Computed values

NbWCr4 (Pmma)
functional: GGA-PBEsol
enthalpy of formation: 0.02 eV per atom

C$_{10}$H$_9$NO$_2$ (P2$_1$), at 2 GPa
functional: HISS
calculated smallest valence-to-conduction band gap at the same k-point: 4.331 eV

Ni$_4$Ti$_3$Mg (R-3m)
functional: AM05
remark: doubtful: it includes the strain energy of another functional's geometry
enthalpy of formation: -0.33 eV per atom

SnVSe$_3$Te (Cm)
functional: r²SCAN+D3(BJ)
net spin moment: 0.24 Bohr magnetons per atom